{"compound": "Ga3Al4P7", "space_group": "R3m", "system": "R3m ordering, 29% unlike pairs", "method": "DFT (PBEsol)", "E_rel (reference: R3m ordering, 43% unlike pairs) [meV atom⁻¹]": -0.842}
{"compound": "Al7P4As3", "space_group": "R3m", "system": "R3m ordering, 14% unlike pairs", "method": "DFT (PBE)", "E_rel (reference: R3m ordering, 43% unlike pairs) [meV atom⁻¹]": -0.119}